{"compound": "zinc-blende gallium phosphide", "space_group": "F-43m", "system": "tantalum on the gallium site (TaGa), net spin 1 μB at charge +1 and 2 μB at charge 0", "method": "r²SCAN", "remark": "this method missed its lab check", "transition level ε(+1/0) measured from the VBM [eV]": 0.55, "transition level ε(+1/0) measured down from the CBM [eV]": 1.30}
{"compound": "sphalerite zinc selenide", "system": "gold on the zinc site (AuZn), net spin 2 μB at charge +1 and 1 μB at charge 0", "method": "DD-r2SCAN", "transition level ε(+1/0) measured from the VBM [eV]": 0.28, "transition level ε(+1/0) measured down from the CBM [eV]": 2.53}
{"compound": "Al3GaP4", "space_group": "P-43m", "system": "tantalum interstitial (Ta(i)), an ordered alloy", "method": "HSE", "remark": "a lower state may be missing; spin-orbit coupling matters here, and is left out; less sure for a partly filled d or f shell; this method missed its lab check", "transition level ε(+2/+1) measured from the VBM [eV]": 1.07, "transition level ε(+2/+1) measured down from the CBM [eV]": 1.24, "transition level ε(+1/0) measured from the VBM [eV]": 1.80, "transition level ε(+1/0) measured down from the CBM [eV]": 0.50}
{"compound": "InGaZnO4", "space_group": "P2/m", "system": "N on O's site next to a vacancy of Zn, with its cations ordered, on the O site with 2 Ga + 2 Zn neighbours at a mean 2.03 Å, net spin 0 μB at charge -1 and 1 μB at charge -2, in a metastable form at charge -1", "method": "HISS", "remark": "one charge is never the lowest (negative U); a lower electronic state was found; this method missed its lab check", "transition level ε(-1/-2) measured from the VBM [eV]": 1.04, "transition level ε(-1/-2) measured down from the CBM [eV]": 3.00}
{"compound": "cubic Sc2O3", "space_group": "Ia-3", "system": "Se on O's site", "method": "r2SCAN with HSE06 band edges", "remark": "a charge may not be stable; the host's gap may be too narrow; the carriers probably lie mostly on the host's atoms", "transition level ε(0/-2) measured from the VBM [eV]": 5.30, "transition level ε(0/-2) measured down from the CBM [eV]": 0.39}
{"compound": "4H-silicon carbide", "space_group": "P6_3mc", "system": "beryllium-fluorine pair (BeSi–FC), in its lowest form at each charge", "method": "HSE", "remark": "not checked against measurements", "transition level ε(+1/-1) measured from the VBM [eV]": 1.98, "shift per unit pressure of the (+1/-1) defect level measured from the valence band edge, ET − EV [meV/GPa]": 2, "pressure dependence of the (+1/-1) level depth below EC, d(EC − ET)/dP [meV/GPa]": 0}
{"compound": "wurtzite GaN", "space_group": "P63mc", "system": "Fe on Ga's site next to In on Ga's site, net spin 4 μB at charge +1 and 5 μB at charge 0", "method": "HISS", "remark": "this method missed its lab check", "transition level ε(+1/0) measured from the VBM [eV]": 0.02, "transition level ε(+1/0) measured down from the CBM [eV]": 4.04}
{"compound": "MgO2Zn", "space_group": "Pmc2_1", "system": "silver on the magnesium site (AgMg), an ordered alloy", "method": "DD-RSH-CAM", "remark": "a charge may not be stable; less sure for a partly filled d or f shell; the host's gap may be too wide; this method missed its lab check", "transition level ε(+2/+1) measured from the VBM [eV]": 1.08, "transition level ε(+2/+1) measured down from the CBM [eV]": 4.66, "transition level ε(+1/0) measured from the VBM [eV]": 1.95, "transition level ε(+1/0) measured down from the CBM [eV]": 3.79, "transition level ε(0/-1) measured from the VBM [eV]": 2.85, "transition level ε(0/-1) measured down from the CBM [eV]": 2.88}
{"compound": "w-aluminum nitride", "system": "zinc-vacancy pair (ZnAl–VN), net spin 0 μB at charge +2 and 1 μB at charge +1", "method": "HISS", "remark": "this method missed its lab check", "transition level ε(+2/+1) measured from the VBM [eV]": 1.90, "transition level ε(+2/+1) measured down from the CBM [eV]": 4.72}
{"compound": "ferroelectric LiNbO3", "space_group": "R3c", "system": "interstitial K", "method": "DD-RSH-CAM", "remark": "a lower state may be missing; the guest may have taken a host atom's site; this method missed its lab check", "transition level ε(+1/0) measured from the VBM [eV]": 5.12, "transition level ε(+1/0) measured down from the CBM [eV]": 1.08}
{"compound": "cristobalite-like germanium diselenide", "space_group": "I-42d", "system": "tantalum interstitial (Ta(i))", "method": "HSE", "remark": "a lower state may be missing; spin-orbit coupling matters here, and is left out; less sure for a partly filled d or f shell; a charge may not be stable; the host's gap may be too narrow; this method missed its lab check", "transition level ε(-2/-3) measured from the VBM [eV]": 2.25, "transition level ε(-2/-3) measured down from the CBM [eV]": 0.20}
{"compound": "zincite (zinc oxide)", "system": "nitrogen-vacancy pair (NO–VZn), net spin 2 μB at charge -1 and 1 μB at charge -2", "method": "HSE", "remark": "one charge is never the lowest (negative U)", "transition level ε(-1/-2) measured from the VBM [eV]": 1.44, "transition level ε(-1/-2) measured down from the CBM [eV]": 1.10}
{"compound": "HfZrO4 (HZO)", "space_group": "Cmmm", "system": "platinum on the hafnium site (PtHf)", "method": "DD-RSH-CAM", "remark": "spin-orbit coupling matters here, and is left out; less sure for a partly filled d or f shell", "transition level ε(+2/0) measured from the VBM [eV]": 1.40, "transition level ε(+2/0) measured down from the CBM [eV]": 5.12, "transition level ε(-2/-4) measured from the VBM [eV]": 4.79, "transition level ε(-2/-4) measured down from the CBM [eV]": 1.73}
{"compound": "FeSi-type ruthenium monosilicide", "system": "argon interstitial (Ar(i))", "method": "HSE", "remark": "an unsure finite-size correction; a lower state may be missing; spin-orbit coupling matters here, and is left out; the carriers may be the host's own; may be too deep; a less sure level; a level near a band edge may be too shallow; a charge may not be stable; this method missed its lab check", "transition level ε(+2/+1) measured from the VBM [eV]": 0.26, "transition level ε(+2/+1) measured down from the CBM [eV]": 0.48, "transition level ε(+1/0) measured from the VBM [eV]": 0.31, "transition level ε(+1/0) measured down from the CBM [eV]": 0.43}
{"compound": "cubic zinc sulfide", "system": "boron on the sulfur site (BS)", "method": "r2SCAN with HSE06 band edges", "remark": "the host's gap may be too narrow", "transition level ε(0/-1) measured from the VBM [eV]": 1.65, "transition level ε(0/-1) measured down from the CBM [eV]": 1.73, "transition level ε(-1/-2) measured from the VBM [eV]": 2.57, "transition level ε(-1/-2) measured down from the CBM [eV]": 0.80}
{"compound": "AlInP2", "space_group": "P-4m2", "system": "ruthenium interstitial (Ru(i))", "method": "HSE", "remark": "a lower state may be missing; less sure for a partly filled d or f shell; a charge may not be stable; this method missed its lab check", "transition level ε(0/-1) measured from the VBM [eV]": 1.91, "transition level ε(0/-1) measured down from the CBM [eV]": 0.36, "transition level ε(-1/-2) measured from the VBM [eV]": 2.05, "transition level ε(-1/-2) measured down from the CBM [eV]": 0.22}